DFT results

When the reaction NiCp(NO)* → Ni(cyclo[CCHCHCHCH])(NO)* + H* on Si-terminated NiSi2(111) is calculated with RPBE//rev-vdW-DF2 (remark: this method puts whole depositions too far uphill), the reaction energy (each species adsorbed separately) is -0.13 eV.
We ran rev-vdW-DF2 on Ni(PF3)3_ad on the NiAl(110) facet terminated by both Al and Ni and already bearing Al(CH3) at a surface density of 4.9 nm⁻² (A = 1.64 nm²) (remark: this method missed its lab check on clean surfaces) and found that its formation energy (against Ni(s), HF(g), PH3(g) and H2(g)) is -6.68 eV and its change in adsorption energy from the clean surface (positive if weaker) is 0.04 eV.
We ran HSE06 ΔSCF on r2SCAN+rVV10 geometries on a C atom (bonded to 3 H and C; one of 2 alike) of intact adsorbed AlMe2(OiPr) on AlN(0001) with its top Al layer fully capped by NH2 and NH3 in a 3:1 ratio (surface coverage 1.00 nm⁻²) (remark: not checked against measurements; the slab has an unscreened polarization field) and found that its core-level C 1s binding-energy shift (relative to C bonded to 3 H and C in gaseous AlMe2(OiPr)) is -1.47 eV.
When the Σ21 (4-21)[11-2] symmetric tilt grain boundary in rock-salt TaC is calculated with r2SCAN, the radius of the largest interstitial hole, to the nearest nucleus is 2.17 Å.